Calculated properties

r2SCAN+rVV10 predicts that bismuth tin oxide (Bi2Sn2O5) (P2_1/c, no. 14) has a density of 8.52 g/cm³, an energy relative to competing phases of 61 meV/atom, a cohesion energy of 4.42 eV/atom and a density of states at the Fermi energy of 0.08 per eV per atom. r²SCAN gives lutetium scandium oxide (LuSc3O6) (P2_1/m, no. 11) a volume of 11.6 Å³ per atom. r²SCAN gives a (112)-oriented surface of MnFe intermetallic (Imma, no. 74) a vacuum work function of 4.50 eV. r²SCAN predicts that NbV2Pd9 intermetallic (I4/mmm, no. 139) has a volume of 14.8 Å³ per atom. r²SCAN gives a (001)-oriented surface of barium lanthanum iron arsenide (BaLaFe4As4) (P4/mmm, no. 123) a surface formation energy of 0.67 J m-2. r2SCAN+rVV10 predicts that gold aluminum titanium sulfide (AuAl2TiS5) (Pmmm, no. 47) has a net magnetization of 0.00 μB/atom. r²SCAN gives BaAlRhO4 (P3) a volume of 15.9 Å³ per atom. r²SCAN gives lithium hafnium fluoride (Li4HfF8) (Pnma, no. 62) a net magnetization of 0.00 μB/atom. r²SCAN gives lithium aluminum hydride (LiAlH4) (P2_12_12, no. 18) a net magnetization of 0.00 μB/atom. r²SCAN gives Mn2Li6ON2S (Pc, no. 7) a shear modulus of 36 GPa and a Young's modulus of 89 GPa. r²SCAN gives the (211) surface of Fe3Al (Pm-3n) a surface formation energy of 2.02 J m-2. r²SCAN gives a (102)-oriented surface of Nb2Mn intermetallic (I4/mmm, no. 139) (no spin) a surface formation energy of 2.72 J m-2. r²SCAN predicts that silver palladium niobium oxide (AgPdNbO4) (P2_1/m, no. 11) has a formation energy from the elements of -1.56 eV/atom. r²SCAN gives neodymium molybdenum oxide (NdMo2O7) (Cmcm, no. 63) (remark: 4f levels left out) a theoretical band gap of 0.00 eV. r2SCAN+rVV10 gives IrO7N2 (P2_1/m, no. 11) a volume of 12.9 Å³ per atom. r2SCAN+rVV10 gives MgC3F24P2 (P1, no. 1) a theoretical band gap of 8.47 eV.